Compound & Symmetry & Functional & Formation energy [eV per atom] \\
\hline
orthorhombic NpTe$_{2}$ & Immm, #71 & r²SCAN & -1.26 \\